dissociative attachment process e + AlClBr₂ → Cl⁻ + AlBr₂ in the gas phase
functional: ωB97M-V//ωB97X-D3(BJ)
remark: not checked against measurements
thermodynamic threshold (T = 0 K): 1.35 eV

gas-phase dissociative ionization e⁻ + AlMe2(tBu) → AlMe(tBu) + CH3⁺ + 2 e⁻
functional: B2GP-PLYP-D3(BJ)//ωB97X-D3(BJ)
remark: not checked against measurements
thermodynamic threshold (T = 0 K): 13.20 eV